Calculated properties

rSCAN gives Si2GeN4 in No. 74 a theoretical E_gap of 2.41 eV. HSE06@PBE predicts that a nanosheet of HfZrO3Te in No. 25 (layer count 2) (remark: doubtful) has an ionization potential (IP) of 5.07 eV.